formula; symmetry; system; theory; remark; result; measured
C18H16S2; P2_1/c, no. 14; under an applied pressure of 1.5 GPa; r2SCAN+rVV10; -; average electron effective mass 2.41 mₑ; -
Co6Ir; R-3m, no. 166; -; SevenNet-l3i5 (machine-learned potential); -; "Voigt–Reuss–Hill shear modulus 89.28 GPa; VRH Young's modulus 234.2 GPa; C11 413.4 GPa; C12 191.4 GPa; C13 87.31 GPa; C33 341.5 GPa"; -
ZnLiKTe2; I-4m2, no. 119; -; HSE06; -; theoretical minimum direct energy gap 2.534 eV; -
NiSeS; P2_13, no. 198; -; BEEF-vdW; -; N(E) within ~0.4 eV of EF 0.715 states/eV per atom; -
PoPBr; P3m1, no. 156; -; PET-MAD-S 1.6+D3(BJ) (machine-learned potential); -; "Voigt–Reuss–Hill shear modulus 15.30 GPa; VRH Young's modulus 37.58 GPa; C11 65.02 GPa; C12 18.66 GPa; C13 12.27 GPa; C33 21.95 GPa"; -
NbPt4Se8Te2; P3m1; -; HSE06+D3(BJ); doubtful: it relaxed to a cell whose proportions differ from the given one's by over 8%; N(E) within ~0.4 eV of EF 0.263 states/eV per atom; -
Fe3Co3Pt2; P4mm; -; r²SCAN; -; "N(E) within ~0.2 eV of EF 0.480 states/eV per atom; DOS spin polarization near EF -42.64 %; largest atomic spin magnetic moment 3.251 μB"; -
Al6Cr6Mn; Immm, no. 71; -; r²SCAN; doubtful; E_form 0.14 eV atom⁻¹; -
rhombohedral NbKO3; R3m, no. 160; -; HSE06; -; "C33 221.5 GPa; C44 28.66 GPa; Hill-averaged Poisson ratio 0.355; isotropic aggregate VP 5.973 km s⁻¹; isotropic aggregate VS 2.830 km s⁻¹; ΘD (elastic) 403.5 K"; -
Ni4PdCo3; C2/m, no. 12; -; SevenNet-0 (machine-learned potential); -; V/N 11.5 A^3/atom; -
C7H10O5; P1, no. 1; under an applied pressure of 2 GPa; revPBE0; -; theoretical minimum direct energy gap 7.458 eV; -
NiAu5; P2/m; -; GGA-PBEsol; -; V/N 16.2 A^3/atom; -
MoVP2; P-6m2, no. 187; -; PET-MAD-S 1.6 (machine-learned potential); -; K0 187 GPa; -
Ta3W2Mo; Cmmm; +1% biaxial strain in the (100) plane, other dimensions held; r²SCAN; doubtful; E_strained − E_unstrained 5.479 meV per atom; -
CdZn4Lu6Si; Cmmm, no. 65; in the Sc6Zn4CdSi lattice; BEEF-vdW; -; N(E) within ~0.4 eV of EF 0.633 states/eV per atom; -
Mn8Sn; I4/mmm; -; PET-OMat-S (machine-learned potential); -; V/N 11.9 A^3/atom; -
CaGeO3 wollastonite; P-1; +0.8% biaxial strain in the (001) plane; r²SCAN; -; "E_strained − E_unstrained 0.774 meV per atom; average of the two in-plane principal stresses (tension taken as positive) 1.351 GPa"; -
NbK3O4; I-42m, no. 121; -; r²SCAN; -; average electron effective mass 0.65 mₑ; -
In2Zn12ZrHf; I4/mmm, no. 139; -; r²SCAN; -; "calculated density 8.028 g cm⁻³; average nearest-neighbor distance ⟨dNN⟩ 2.812 Å; cell parameter a 5.652 Å; cell length c 16.62 Å; avg. NN distance at the Zn site (12 neighbors) 2.864 Å"; -
InSb; Cmcm; -; BEEF-vdW; -; theoretical bandgap energy 0.00 eV; InSb (sphalerite, F-43m): band gap = 0.18 eV (at Γ)
Al2Ga3As5; I-4m2, no. 119; uniaxial [100] strain of +1.5%; TPSS; -; average electron effective mass 0.06 mₑ; -
Ge5Si7C4; Pm, no. 6; under an applied pressure of 5 GPa; GGA-PBEsol; -; theoretical bandgap energy 0.00 eV; -
As4SiS8; F-43m, no. 216; under an applied pressure of 4.5 GPa; GGA-PBEsol; -; "threshold energy for strong absorption (10 per micrometer) 1.859 eV; reflectivity at 589 nm 43.55 %; refractive index at a wavelength of 589 nm 4.634; extinction coefficient k at 589 nm 1.045; refractive index at a wavelength of 193 nm 1.264; extinction coefficient k at 193 nm 2.200"; -
BiCoRh2; I4/mmm, no. 139; -; WC; -; "N(E) within ~0.2 eV of EF 0.566 states/eV per atom; mean Fermi velocity ⟨vF⟩ 3.696 10⁵ m/s; DOS spin polarization near EF -13.90 %; largest atomic spin magnetic moment 1.630 μB; magnetocrystalline anisotropy energy (MAE, easy axis positive) 0.143 meV per atom; MAE per unit volume (positive for easy-axis anisotropy) 1.495 MJ/m³"; -
NbCuO3; P2_1/c, no. 14; -; HSE06; -; "threshold energy for strong absorption (10 per micrometer) 2.299 eV; reflectivity at 589 nm 28.98 %; refractive index at a wavelength of 589 nm 3.329; extinction coefficient k at 589 nm 0.095; refractive index at a wavelength of 193 nm 2.595; extinction coefficient k at 193 nm 1.145"; -
ZnPd2CoSc4; R-3m, no. 166; -; PET-OMat-S (machine-learned potential); -; E_form -0.62 eV atom⁻¹; -
CuCoTi2; P4/mmm, no. 123; in the Ti2CoAu lattice; HSE06; -; "N(E) within ~0.2 eV of EF 0.441 states/eV per atom; DOS spin polarization near EF 36.94 %; largest atomic spin magnetic moment 1.772 μB"; -
Ni2Ta2GeSi; Pmc2_1, no. 26; -; r²SCAN; -; V/N 13.6 A^3/atom; -
PuB2C; R-3m, no. 166; -; PET-OMat-S (machine-learned potential); -; V/N 11.1 A^3/atom; -
AgLi2F3; P-3m1, no. 164; -; GGA-PBEsol; -; 50th-percentile optical transition energy 7.899 eV; -
PdMnCo2; P4/nmm, no. 129; -; r²SCAN; "doubtful; without LO-TO splitting"; top zone-centre optical mode 290 cm⁻¹; -
epsilon-Co3N; -; in the ferromagnetic phase; GGA-PBEsol; -; total magnetic moment per atom 0.62 Bohr magnetons per atom; -